First-principles data

Q: What does DFT (r2SCAN) give for an additional Sb atom in phosphosilicate glass (PSG) containing one P atom for every eight Si atoms (q = 0, average of the lowest-energy sites of the cells) (remark: the glass is a bond-switching model)?
A: The QTAIM charge of Sb is 0.98 e and the N↑ − N↓ is 1.7 Bohr magnetons.